First-principles data

| compound | case | method | remark | ²⁹Si principal hyperfine coupling constant (smallest in magnitude) [MHz] | median-magnitude eigenvalue of A(²⁹Si) [MHz] | silicon-29 hyperfine interaction along the principal axis of strongest coupling [MHz] |
|---|---|---|---|---|---|---|
| β-carborundum | phosphorus incorporated on the silicon sublattice complexed with a hydrogen interstitial defect, 3C polytype, charge +1, spin 1/2, about C3v symmetry, nucleus: Si with 4 C at 1.87 to 1.92 Å, 3.15 Å from the atom with the most spin, mean of 6 alike | HSE | this charge is never the stable one; the isotropic part lacks core polarization | -5.63 | -5.98 | -10.4 |
| diamond cubic elemental silicon | substitutional tin atom complexed with a nickel interstitial defect, charge +1, spin 1/2, about Cs symmetry, nucleus: Si with 4 Si at 2.34 to 2.47 Å and 1 Ni at 2.37 Å, 2.37 Å from the atom with the most spin, mean of 2 alike | HSE | sensitive to the k-mesh; the isotropic part lacks core polarization | 2.04 | 9.82 | 12.8 |